AM05 run on tetragonal CaP3Rh4 (space group #123), Fe incorporated on the Rh sublattice, 1 of 16 replaced finished: DOS within ~0.4 eV of E_F = 0.365 states/eV per atom
mBEEF run on NbPt9Zn2 (space group P4/mmm) finished: DOS within ~0.4 eV of E_F = 0.566 states/eV per atom
DFT-PBEsol run on rhombohedral Al2Ga2Rh3 (space group #166), Zn incorporated on the Al sublattice, 1 of 8 replaced finished: DOS within ~0.4 eV of E_F = 0.424 states/eV per atom
DFT-PBEsol run on monoclinic CoO2Zn (space group #7), neutral missing Co atom, 32-atom simulation cell finished: DOS within ~0.4 eV of E_F = 0.482 states/eV per atom, spin polarisation near the Fermi level = -10.17 %, net spin magnetization integrated over the cell = 3.314 Bohr magnetons, maximum local spin moment = 2.294 Bohr magnetons
TM run on trigonal AcGeMoO6 (space group #149), neutral native Ge interstitial, 27-atom simulation cell (remark: doubtful) finished: DOS within ~0.4 eV of E_F = 0.170 states/eV per atom, spin polarisation near the Fermi level = 37.91 %, net spin magnetization integrated over the cell = 2.889 Bohr magnetons, maximum local spin moment = 1.481 Bohr magnetons
DFT-PBEsol run on tetragonal AlPd2Y2 (space group #127), neutral H interstitial defect, 30-atom simulation cell finished: DOS within ~0.4 eV of E_F = 0.620 states/eV per atom
DFT-r2SCAN run on orthorhombic CSnTi3 (space group #63), neutral missing Ti atom (15-fold site), 30-atom simulation cell finished: DOS within ~0.4 eV of E_F = 0.682 states/eV per atom
HISS run on auricupride (AuCu3), Li incorporated on the Cu sublattice, 1 of 24 replaced finished: DOS within ~0.4 eV of E_F = 0.218 states/eV per atom
HSE03 run on rhombohedral Cu3Mg2Ni (space group #166), neutral missing Cu atom, 24-atom simulation cell finished: DOS within ~0.4 eV of E_F = 0.310 states/eV per atom
DFT-PBEsol run on tetragonal Al5Fe4Ni (space group #123), Pt incorporated on the Ni sublattice, 1 of 4 replaced finished: DOS within ~0.4 eV of E_F = 0.942 states/eV per atom, spin polarisation near the Fermi level = -46.77 %, maximum local spin moment = 0.914 Bohr magnetons
optB88-vdW run on trigonal ordered Ba0.5Sr0.5AgZn (space group #164), neutral missing Zn atom, 24-atom simulation cell finished: DOS within ~0.4 eV of E_F = 0.636 states/eV per atom
DFT-r2SCAN run on cubic Co2CuNb (space group #225), Ag incorporated on the Cu sublattice, 1 of 8 replaced finished: DOS within ~0.4 eV of E_F = 0.513 states/eV per atom